Calculated properties

Calculations on an H atom (neighbours Zn at 1.70 Å (which has 3 O), In at 2.02 Å (4 O), In at 2.32 Å (5 O); nearest O at 2.72 and 2.92 Å) at an O vacancy holding one H (charge 0; as H on metal; the missing O was bonded to 2 In and 1 Zn; nearest metals Zn at 1.8 Å, In at 2.1 Å, In at 2.3 Å, In at 3.4 Å and Zn at 3.4 Å) in a-InGaZnO (In:Ga:Zn = 2:1:3) with HSE06 on r2SCAN geometries (remark: a learned potential made the glass; it may ionize in a larger cell; this form is never the stable one in HSE06) yield a s-projected atomic spin population (PAW sphere) of 0.023 electrons.
Calculations on a Ga atom (neighbours O at 1.78, 1.80 and 1.85 Å; nearest metal In at 3.04 Å; 2.18 Å from the defect) at an O vacancy (charge +1; the missing O was bonded to 3 In and 1 Ga; nearest metals In at 1.9 Å, Ga at 2.2 Å, In at 2.7 Å, In at 3.4 Å and In at 3.6 Å) in a-InGaZnO (In:Ga:Zn = 2:1:1) with HSE06 on r2SCAN geometries (remark: a learned potential made the glass; this form is never the stable one in HSE06) yield a s-projected atomic spin population (PAW sphere) of 0.031 electrons, a l = 1 projected spin population in the atom's PAW augmentation sphere of 0.058 electrons and a local d spin magnetization in the PAW sphere of 0.016 electrons.
Calculations on an O atom (neighbours Ga at 1.82 Å (which has 4 O), Ga at 1.90 Å (3 O), In at 2.14 Å (4 O); 2.92 Å from the defect) at an O vacancy (charge +1; the missing O was bonded to 3 Ga; nearest metals Ga at 1.9 Å, Ga at 2.1 Å, Ga at 2.3 Å, Ga at 3.3 Å and In at 3.4 Å) in In-Ga-O in the amorphous phase (In:Ga at. ratio 1:1) with HSE06 on r2SCAN geometries (remark: a learned potential made the glass; the structure isn't a minimum in HSE06; it may ionize in a larger cell; this form is never the stable one in HSE06) yield a s-projected atomic spin population (PAW sphere) of 0.008 electrons and a l = 1 projected spin population in the atom's PAW augmentation sphere of 0.037 electrons.
Calculations on a Zn atom (neighbours O at 1.94, 2.00, 2.01 and 2.16 Å; H at 1.69 Å; nearest metal Zn at 2.90 Å; 1.69 Å from the defect) at interstitial H (charge 0; as H on metal; nearest metals Zn at 1.7 Å, Ga at 2.1 Å, Zn at 2.8 Å, Ga at 3.2 Å and In at 3.4 Å) in amorphous InGaZnO4 generated with a cooling rate of 3 K/ps with DFT (r2SCAN) (remark: a learned potential made the glass; this form is never the stable one in HSE06) yield a s-projected atomic spin population (PAW sphere) of -0.002 electrons, a l = 1 projected spin population in the atom's PAW augmentation sphere of 0.014 electrons and a local d spin magnetization in the PAW sphere of 0.081 electrons.
Calculations on an O atom (neighbours Ga at 1.84 Å (which has 3 O), Ga at 1.84 Å (4 O), Zn at 1.98 Å (4 O); 2.98 Å from the defect) at an O vacancy (charge +1; the missing O was bonded to 1 Ga and 2 Zn; nearest metals Ga at 1.7 Å, Zn at 2.0 Å, Zn at 2.1 Å, Zn at 2.9 Å and Zn at 3.8 Å) in Ga-Zn-O in the amorphous phase (Ga:Zn at. ratio 1:1) with DFT (r2SCAN) (remark: a learned potential made the glass; this form is never the stable one in HSE06) yield a s-projected atomic spin population (PAW sphere) of 0.006 electrons and a l = 1 projected spin population in the atom's PAW augmentation sphere of 0.055 electrons.
With HSE06 on r2SCAN geometries, we obtain for a Zn atom (neighbours O at 1.93, 1.94, 1.96 and 2.03 Å; nearest metal Zn at 2.91 Å; 4.52 Å from the defect) at interstitial H (charge 0; as H on metal; nearest metals Zn at 1.7 Å, In at 2.3 Å, In at 2.5 Å, In at 3.1 Å and Zn at 3.2 Å) in a-InGaZnO (In:Ga:Zn = 5:1:6) (remark: a learned potential made the glass; the structure isn't a minimum in HSE06; this form is never the stable one in HSE06) a s-projected atomic spin population (PAW sphere) of 0.000 electrons, a l = 1 projected spin population in the atom's PAW augmentation sphere of 0.001 electrons and a local d spin magnetization in the PAW sphere of 0.003 electrons.
With LAK on r2SCAN geometries, we obtain for an In atom (neighbours O at 2.08, 2.12, 2.15, 2.20 and 2.23 Å; H at 2.22 Å; nearest metal Zn at 2.93 Å; 2.22 Å from the defect) at interstitial H (charge 0; as H on metal; nearest metals Zn at 1.7 Å, In at 2.2 Å, Zn at 2.3 Å, In at 2.6 Å and Zn at 2.9 Å) in amorphous In-Zn oxide (In:Zn = 1:1) (remark: a learned potential made the glass; the structure isn't a minimum in HSE06; this form is never the stable one in HSE06) a s-projected atomic spin population (PAW sphere) of -0.005 electrons, a l = 1 projected spin population in the atom's PAW augmentation sphere of -0.002 electrons and a local d spin magnetization in the PAW sphere of 0.008 electrons.
With HSE06 on r2SCAN geometries, we obtain for an In atom (neighbours O at 2.04, 2.10, 2.10 and 2.32 Å; nearest metal In at 3.16 Å; 1.62 Å from the defect) at an O vacancy holding one H (charge 0; as H on metal; the missing O was bonded to 3 In; nearest metals In at 1.6 Å, In at 2.1 Å, In at 2.4 Å, In at 3.1 Å and In at 3.8 Å) in In2O3 in the amorphous phase (remark: a learned potential made the glass; this form is never the stable one in HSE06) a s-projected atomic spin population (PAW sphere) of 0.049 electrons, a l = 1 projected spin population in the atom's PAW augmentation sphere of 0.041 electrons and a local d spin magnetization in the PAW sphere of 0.011 electrons.
With HSE06 on r2SCAN geometries, we obtain for an O atom (neighbours Ga at 1.88 Å (which has 4 O), Ga at 1.91 Å (4 O), Ga at 1.93 Å (3 O); 2.57 Å from the defect) at an O vacancy (charge +1; the missing O was bonded to 2 Ga and 1 Zn; nearest metals Zn at 1.9 Å, Ga at 1.9 Å, Ga at 2.5 Å, Ga at 3.1 Å and Ga at 3.2 Å) in amorphous Ga-Zn oxide (Ga:Zn = 2:1) (remark: a learned potential made the glass; this form is never the stable one in HSE06) a s-projected atomic spin population (PAW sphere) of 0.013 electrons and a l = 1 projected spin population in the atom's PAW augmentation sphere of 0.062 electrons.
Calculations on an O atom (neighbours Ga at 1.91 Å (which has 3 O), Ga at 1.92 Å (4 O), Zn at 2.05 Å (6 O), Zn at 2.06 Å (4 O); 3.07 Å from the defect) at an O vacancy holding one H (charge 0; as H on metal; the missing O was bonded to 3 In and 1 Ga; nearest metals Ga at 1.8 Å, In at 2.4 Å, In at 2.5 Å, In at 2.6 Å and Ga at 3.4 Å) in amorphous In-Ga-Zn oxide (In:Ga:Zn = 2:1:2) with LAK on r2SCAN geometries (remark: a learned potential made the glass; it may ionize in a larger cell; this form is never the stable one in HSE06) yield a s-projected atomic spin population (PAW sphere) of 0.005 electrons and a l = 1 projected spin population in the atom's PAW augmentation sphere of 0.048 electrons.
Calculations on an In atom (neighbours O at 2.04, 2.05, 2.08 and 2.10 Å; nearest metal Zn at 3.05 Å; 2.53 Å from the defect) at an O vacancy (charge +1; the missing O was bonded to 4 In; nearest metals In at 1.9 Å, In at 2.1 Å, In at 2.5 Å, Zn at 2.9 Å and In at 2.9 Å) in In-Zn-O in the amorphous phase (In:Zn at. ratio 1:2) with DFT (r2SCAN) (remark: a learned potential made the glass; it may ionize in a larger cell; this form is never the stable one in HSE06) yield a s-projected atomic spin population (PAW sphere) of 0.002 electrons, a l = 1 projected spin population in the atom's PAW augmentation sphere of -0.001 electrons and a local d spin magnetization in the PAW sphere of 0.001 electrons.
Calculations on an O atom (neighbours Zn at 2.03 Å (which has 4 O), Ga at 2.14 Å (4 O), In at 2.20 Å (4 O), In at 2.26 Å (6 O); 2.7 Å from the defect) at an O vacancy (charge +1; the missing O was bonded to 2 In and 1 Ga; nearest metals Ga at 1.8 Å, In at 2.0 Å, In at 2.9 Å, In at 3.3 Å and Zn at 3.3 Å) in amorphous In-Ga-Zn oxide (In:Ga:Zn = 3:1:1) with LAK on r2SCAN geometries (remark: a learned potential made the glass; this form is never the stable one in HSE06) yield a s-projected atomic spin population (PAW sphere) of 0.018 electrons and a l = 1 projected spin population in the atom's PAW augmentation sphere of 0.109 electrons.